dissociation of adsorbed Hacac into adsorbed acac and H on Mo(321), Hacac: acetylacetone (enol), acac: acetylacetonate
functional: harmonic transition-state theory on r2SCAN+rVV10//rev-vdW-DF2
remark: the same calculation in rev-vdW-DF2 missed its lab check on barriers
decadic logarithm of the forward rate coefficient in s⁻¹ at 200 °C: 8.7
decadic logarithm of the forward rate coefficient in s⁻¹ at 300 °C: 9.4
decadic logarithm of the forward rate coefficient in s⁻¹ at 400 °C: 9.9
common logarithm of the rate constant of the back reaction in s⁻¹ per site, at 300 °C and unit coverages: -3.3
log10 of the reactive uptake coefficient per gas-surface collision at T = 300 °C: 0.0

HCOOH* → HCOO* + H* on Ru(10-15)
functional: harmonic transition-state theory on rev-vdW-DF2
remark: this method missed its lab check on barriers
decadic logarithm of the forward rate coefficient in s⁻¹ at 200 °C: 10.9
decadic logarithm of the forward rate coefficient in s⁻¹ at 300 °C: 11.5
decadic logarithm of the forward rate coefficient in s⁻¹ at 400 °C: 11.9
common logarithm of the rate constant of the back reaction in s⁻¹ per site, at 300 °C and unit coverages: -0.7
log10 of the reactive uptake coefficient per gas-surface collision at T = 300 °C: 0.0